First-principles data

With r²SCAN+rVV10, we obtain for Tl$_{3}$PbPu$_{2}$S$_{6}$ (No. 12) a Bader volume averaged over Tl sites of 30.1 Å^3, a Bader volume averaged over Pb sites of 24.4 Å^3, a Bader volume averaged over Pu sites of 19.7 Å^3 and a Bader volume averaged over S sites of 28.2 Å^3.
With DFT (r2SCAN), we obtain for La$_{3}$PtAu$_{3}$ (No. 12) a density of states at the Fermi energy including spin-orbit interaction of 0.61 per eV per atom.
With r²SCAN+rVV10, we obtain for Sr$_{3}$Te$_{2}$Se (No. 71) an average volume per atom of 34.8 A^3/atom.
With DFT (r2SCAN), we obtain for YTi$_{2}$ (No. 63) a volume dependence of the magnetic moment, ∂ln m/∂ln V of 3.62 and a modulus of hydrostatic compression of 62.7 GPa.
Calculations on Hf$_{2}$CoPt (No. 63) with DFT (r2SCAN) yield a max. atomic-sphere spin moment m$_{s}$ of 1.55 Bohr magnetons.
With DFT (r2SCAN), we obtain for Sr$_{2}$AgIn$_{6}$ (No. 164) an electronic DOS at the Fermi energy of 0.44 per eV per atom.
Calculations on NbNiSb (Pnma) with DFT (r2SCAN) yield an EFG V$_{zz}$ (Nb) of -1.67 ×10²¹ V/m², an asymmetry parameter of the electric field gradient at Nb of 0.35, a magnitude of the Nb quadrupole coupling constant of 12.9 MHz, a highest ν$_{NQR}$(Nb) of 2.13 MHz, an EFG V$_{zz}$ (Ni) of 1.45 ×10²¹ V/m² and an asymmetry parameter of the electric field gradient at Ni of 0.52.
With DFT (r2SCAN), we obtain for EuAl$_{2}$Ge (No. 62) a bulk modulus B$_{0}$ of 60 GPa.
With DFT (r2SCAN), we obtain for Th$_{3}$Pd$_{4}$ (No. 148) a 15 component of the elastic stiffness tensor in Voigt notation of -2.3 GPa.
Calculations on BaNdMn$_{2}$O$_{5}$ (No. 123) with r²SCAN+U yield a number of 5p electrons per barium atom in filled states of 5.9, an occupied Ba 5p band center relative to the Fermi level of -12.62 eV, a number of 5d electrons per neodymium atom in filled states of 1.3, an occupied Nd 5d band center relative to the Fermi level of -4.50 eV, a number of 3d electrons per manganese atom in filled states of 5.1 and an occupied Mn 3d band center relative to the Fermi level of -3.91 eV.
With DFT (r2SCAN), we obtain for Sc3Cu2Zn4 (C2/m) a 400–700 nm absorption cross section per volume of a sphere in water in the small-particle limit of 25 μm²/μm³ and a 700–1350 nm absorption cross section per volume of a sphere in water in the small-particle limit of 5.3 μm²/μm³.
Calculations on Zr$_{2}$Cu$_{4}$GaAl (No. 164) with DFT (r2SCAN) yield an imaginary part of the dielectric constant due to interband transitions at 3 eV of 15 and an imaginary part of the dielectric constant due to interband transitions at 5 eV of 11.
With hybrid DFT (HSE06), we obtain for La$_{2}$Rh$_{2}$Sn$_{3}$ (No. 12) a calculated bandgap energy of 0.00 eV.
With DFT (r2SCAN), we obtain for CaY$_{3}$Pt$_{4}$ (No. 139) an electronic DOS at the Fermi energy of 0.45 per eV per atom.
Calculations on KSbPo$_{2}$ (No. 15) with r²SCAN+rVV10 shifted to the HSE06 gap yield a refractive index in the long-wavelength limit of 3.39, an electronic dielectric constant of 11.5, an index of refraction n for 589 nm light of 4.28, an optical birefringence (λ → ∞) of 1.089, a birefringence Δn at 589 nm of 2.483 and a threshold energy for direct absorption of 1 per micrometer of 1.00 eV.
With DFT (r2SCAN), we obtain for Ta$_{2}$Ni$_{9}$Cu (No. 123) a net magnetization of 0.04 μ_B/atom.
Calculations on Ni$_{2}$Rh$_{4}$IrPt (No. 123) with DFT (r2SCAN) yield a ⟨q$_{Bader}$⟩(Ni) of 0.32 e, a ⟨q$_{Bader}$⟩(Rh) of -0.01 e, a ⟨q$_{Bader}$⟩(Ir) of -0.20 e and a ⟨q$_{Bader}$⟩(Pt) of -0.42 e.
With DFT (r2SCAN), we obtain for ScRh$_{2}$B$_{2}$ (No. 139) a Bader volume averaged over Sc sites of 9.8 Å^3, a Bader volume averaged over Rh sites of 15.8 Å^3 and a Bader volume averaged over B sites of 9.1 Å^3.
With DFT (r2SCAN), we obtain for InGa$_{2}$ (No. 194) a formation energy per atom of 0.12 eV atom⁻¹.
Calculations on C$_{12}$H$_{24}$MgO$_{2}$ (No. 2) with r²SCAN+rVV10 yield an electron DOS mass m$_{de}$ of 4.1 m_0, an effective DOS N$_{c}$ (T = 300 K) of 2.1e+20 per cm³, an energy difference between the first and second conduction bands of 0.00 eV, an effective mass of holes of 21 m_0, a density of states effective mass of holes of 11 m_0 and a valence-band effective DOS at 300 K of 9.6e+20 per cm³.
Calculations on Sc$_{2}$Te$_{3}$ (scandium(III) telluride) (No. 70) with r²SCAN+rVV10 yield an electron effective mass along the a axis of 0.37 m_0, an electron effective mass m$_{e}$* along the c direction of 0.39 m_0 and an electron effective mass along b of 0.42 m_0.
Calculations on Cu$_{2}$In$_{2}$Se$_{3}$S (No. 5) with DFT (r2SCAN) yield a 11 component of the elastic stiffness tensor in Voigt notation of 95.4 GPa, a 12 component of the elastic stiffness tensor in Voigt notation of 54.3 GPa, a 13 component of the elastic stiffness tensor in Voigt notation of 42.0 GPa, a 22 component of the elastic stiffness tensor in Voigt notation of 82.6 GPa, a 23 component of the elastic stiffness tensor in Voigt notation of 54.5 GPa and a 33 component of the elastic stiffness tensor in Voigt notation of 97.5 GPa.
Calculations on C12H10Br2FeN2O6 (P21/c) with r²SCAN+rVV10 yield a magnetic moment at the Fe site of 3.55 Bohr magnetons.
Calculations on Tl$_{2}$TcI$_{2}$Cl$_{4}$ (No. 12) with r²SCAN+rVV10 yield an avg. spin mag. moment per Tc (own + induced) of 3 Bohr magnetons.